DFT results

initially bare amorphous Al2O3 surface after substitution of 2 F for each of 5.4 O atoms per nm², periodic surface cell, 1.11 nm² in area by r2SCAN+rVV10 (remark: a rebuilt layer, which a real surface needn't reach; from a provisional projection; one patch of a glass that a learned potential made; the slab may be too thin) -> mean F-Al ICOHP (added F bonded to 2 Al) -5.17 eV, mean F-Al bond order ICOBI (added F bonded to 2 Al) 0.37